VMnB [P-62m] by DFT (r2SCAN) => bulk modulus 303 GPa